DFT (PBE) predicts that ScCu₄In₃O₈ (C2/m, No. 12) (+1.6% biaxial strain parallel to (001), zero out-of-plane strain) has an average in-plane stress (tensile positive) of 4.950 GPa. DFT (PBEsol) gives Zn₂STe (P3m1, No. 156) (-1.5% strain applied along the [11̄00] axis) an average transverse strain of 0.435 %. DFT (r2SCAN) gives Ti₃VO₈ (C2/m, No. 12) a total magnetic moment per atom of 0.08 μB per atom. TPSS gives Hf₂WMo₃N₆ (P3m1, No. 156) (under 6 GPa) a density of states N(E) averaged over approximately EF ± 0.4 eV of 0.387 states/eV per atom. DFT (PBE) gives Pb2SSe (R-3m) a lattice parameter a of 4.321 Å, a c-axis lattice parameter of 21.17 Å, a mass per unit volume of 7.644 g cm⁻³, an average nearest-neighbor distance of 3.037 Å, a d_min(Pb–first shell) of 3.017 Å and a maximum first-shell bond length around lead of 3.095 Å. DFT (PBE) gives Mg₃ZnO₄ (Pm3̄m, No. 221) (+1% (001) biaxial strain) a total energy per atom referenced to zero strain of 1.485 meV/atom and an average in-plane stress (tensile positive) of 2.619 GPa. PBE0@PBE predicts that Ge₂COS (Cc, No. 9) has a calculated energy gap of 3.21 eV. PET-OMat-S (machine-learned potential) gives In₆AlP₅As₂ (R3m, No. 160) (+1.5% (0001) biaxial strain) a cell volume per atom of 27.0 Å^3/atom. GLLB-SC gives WMoTe4 (Cm) (at 1 GPa) a calculated energy gap of 1.02 eV. DFT-LDA predicts that InBN₂ (P6̄m2, No. 187) (remark: without LO-TO splitting) has a highest-frequency Γ mode without LO–TO splitting of 937 cm^-1. PBE+D3(BJ) gives Si₅GeN₈ (Cc, No. 9) (shear strain of +2.25% between the [001] and [010] directions) an effective mass of electrons of 0.57 mₑ. DFT (r2SCAN) predicts that Ni4SiGe3 (Pm) (-1.6% biaxial strain in the (100) plane) has a maximum first-shell bond length around silicon of 2.405 Å and an out-of-plane strain normal to (100) of 1.513 %. HSE06@PBE predicts that K₂Na₂OI₂ (I4/mmm, No. 139) (+2.4% (001) biaxial strain) has a calculated Eg^dir of 2.977 eV. DFT (PBE) gives Sn2CGe (R3m) a density of states N(E) averaged over approximately EF ± 0.2 eV of 0.118 states/eV per atom. GLLB-SC predicts that Ga3PAsSb (Imm2) (-1.2% uniaxial strain along [001]) has a hole eff. mass (directional harmonic avg.) of 0.120 mₑ. rSCAN gives Ga₂AsSb (R3m, No. 160) (with the lattice vectors of In₂AsSb) (remark: doubtful) a density of states N(E) averaged over approximately EF ± 0.2 eV of 0.054 states/eV per atom. PW91 predicts that Ca₂CuSbO₄ (P4/mmm, No. 123) has a calculated energy gap of 0.00 eV. HSE06@PBE predicts that La₃ReO₈ (Cmcm, No. 63) has a calculated energy gap of 3.40 eV. EAM (force field) gives PtCoFe6 (R-3m) (remark: without LO-TO splitting) a highest-frequency Γ mode without LO–TO splitting of 291 cm^-1. PW91 gives ScGaN₂ (P4/mmm, No. 123) (remark: doubtful: it includes the strain energy of another functional's geometry) a ΔE relative to the Fd3̄m configuration of 42.01 meV/atom. DFT (PBE) gives HfGeSi2O8 (R3m) a cell volume per atom of 21.2 Å^3/atom. DFT-LDA gives TaVW2S8 (Pmm2) (on the lattice of TaNbW2S8) a density of states N(E) averaged over approximately EF ± 0.4 eV of 0.369 states/eV per atom, a spin polarization around the Fermi energy of -2.53 % and a largest local spin magnetic moment μ_spin of 0.180 Bohr magnetons. PET-MAD-S 1.6 (machine-learned potential) predicts that WTi₃Si₄ (Pmm2, No. 25) has a Hill shear modulus of 61.22 GPa, a Young's modulus (Voigt–Reuss–Hill average) of 161.4 GPa, a νH of 0.318, a polycrystalline longitudinal sound velocity of 6.061 km s⁻¹, a S-wave velocity of the polycrystalline material of 3.130 km s⁻¹ and a Debye temperature (elastic) of 426.8 K. optB88-vdW gives InGa7Se8 (P3m1) (remark: doubtful: it includes the strain energy of another functional's geometry) an E_form of -0.56 eV per atom. Stillinger-Weber (force field) predicts that Zn₂SeTe (Pmc2₁, No. 26) (ordered Pm structure with 67% unlike-atom pairs) has a ΔE relative to the P3m1 configuration of -13.38 meV/atom. DFT (PBE) gives beta-Ge3N4 (P63/m) (+2.25% uniaxial strain along [1-100], other dimensions held) a calculated Eg^dir of 1.268 eV. hybrid DFT (HSE06) gives Ba₂HfPbO₆ (P4/mmm, No. 123) a calculated energy gap of 2.95 eV. LDA (VWN) predicts that rock-salt MgS (Fm-3m) has a calculated energy gap of 2.57 eV. DFT (PBEsol) predicts that HfZrN2 (P4/mmm) has a cell volume per atom of 11.6 Å^3/atom. DFT (r2SCAN) gives MgCdHgSe₃ (P3m1, No. 156) (-0.8% (112̄0) biaxial strain) a hole eff. mass (directional harmonic avg.) of 0.200 mₑ, a total energy per atom referenced to zero strain of 0.926 meV/atom and an average in-plane stress (tensile positive) of -0.600 GPa. SevenNet-l3i5 (machine-learned potential) gives NaRu3Si2 (P6/mmm) an E_form of -0.13 eV per atom. PBE+D3(BJ) predicts that Hf₅Se₇Te₃ (P3m1, No. 156) (shear strain of +1.12% between the [112̄0] and [0001] directions) has an average nearest-neighbor distance of 2.707 Å, a d_min(Hf–first shell) of 2.651 Å and a maximum first-shell bond length around hafnium of 2.879 Å.